{"formula": "ZnGeN2", "sg": "R-3m", "xc": "HSE06@PBE", "theoretical band gap Eg [eV]": 1.83, "measured": "ZnGeN2 (Pna21): band gap = 3.3 eV (approximate value)"}
{"formula": "SnSi3", "sg": "P3m1", "case": "ε_biax = -0.8% in the (0001) plane", "xc": "DFT (r2SCAN)", "remark": "doubtful: the gap is so narrow that the bands may be crossed or inverted", "theoretical band gap Eg [eV]": 0.08}
{"formula": "cubic boron arsenide", "sg": "F-43m", "case": "+1.5% uniaxial deformation along [111]", "xc": "GFN1-xTB (tight binding)", "theoretical band gap Eg [eV]": 1.22, "measured": "unstrained BAs (F-43m): band gap = 1.8 eV (approximate value)"}
{"formula": "zinc aluminate spinel", "xc": "HSE06@PBE", "theoretical band gap Eg [eV]": 5.95}
{"formula": "sodium zinc antimonide (NaZnSb)", "sg": "P4/nmm", "xc": "PW91", "theoretical band gap Eg [eV]": 0.00}
{"formula": "zinc-blende CdSe", "sg": "F-43m", "xc": "PBE0@PBE", "theoretical band gap Eg [eV]": 2.08, "measured": "band gap = 1.7 eV (sphalerite, 300 K, direct)"}
{"formula": "tetragonal SiS2", "sg": "I-42d", "case": "-3% biaxial strain in the (001) plane", "xc": "GW (G₀W₀@PBE)", "theoretical band gap Eg [eV]": 4.05}
{"formula": "anti-rutile dititanium nitride", "case": "ε_biax = +3.6% in the (001) plane", "xc": "DFT (PBEsol)", "theoretical band gap Eg [eV]": 0.00}
{"formula": "wurtzite boron nitride", "case": "ε_biax = -0.8% in the (11-20) plane", "xc": "GW (G₀W₀@PBEsol)", "theoretical band gap Eg [eV]": 6.68, "measured": "unstrained BN (phase not stated): band gap = 6.4 eV (300 K, indirect)"}
{"formula": "L12 Pt3In", "sg": "Pm-3m", "xc": "DFT (PBE)", "theoretical band gap Eg [eV]": 0.00, "measured": "band gap = 0 eV (Cu3Au type, a metal, no gap)"}
{"formula": "2H-silicon carbide", "case": "biaxially strained by +1.6% in the (0001) plane, cell otherwise fixed", "xc": "PBEsol0", "theoretical band gap Eg [eV]": 3.99, "measured": "unstrained SiC (2H, P63mc): band gap = 3.2 eV"}
{"formula": "Si2GeSn", "sg": "Pmm2", "xc": "PW91", "remark": "doubtful: so small a gap may close between the k-points", "theoretical band gap Eg [eV]": 0.03}
{"formula": "NaNCO", "sg": "R3m", "case": "under an applied pressure of 7.5 GPa", "xc": "DFT (PBEsol)", "theoretical band gap Eg [eV]": 4.55}
{"formula": "rhombohedral potassium niobate", "sg": "R3m", "xc": "HSEsol", "theoretical band gap Eg [eV]": 3.44}
{"formula": "rock-salt silver bromide", "xc": "hybrid DFT (HSE06)", "theoretical band gap Eg [eV]": 1.84, "measured": "band gap = 2.7 eV (rock-salt)"}
{"formula": "Al2PAs", "sg": "P-4m2", "case": "ε_biax = +1.5% in the (001) plane", "xc": "RPBE", "theoretical band gap Eg [eV]": 1.43}